DFT-PBEsol gives hexagonal rhenium diboride (remark: not checked against measurements) a ρλ along the a axis at constant λ of 17.2 ×10⁻¹⁶ Ω m², a c-axis ρ₀λ figure of merit in the constant-mean-free-path approximation of 6.18 ×10⁻¹⁶ Ω m² and an orientation-averaged ρ₀λ figure of merit in the constant-mean-free-path approximation of 10.8 ×10⁻¹⁶ Ω m².

DFT (r2SCAN) predicts that Ca3Tl5 (space group Cmcm) (r2SCAN structure, axes b < a < c) has a ρλ along the a axis at constant λ of 25.8 ×10⁻¹⁶ Ω m², a b-axis ρ₀λ figure of merit in the constant-mean-free-path approximation of 28.5 ×10⁻¹⁶ Ω m², a c-axis ρ₀λ figure of merit in the constant-mean-free-path approximation of 25.1 ×10⁻¹⁶ Ω m² and a ratio λ/⟨σ⟩ of mean free path to direction-averaged conductivity (constant λ) of 26.4 ×10⁻¹⁶ Ω m².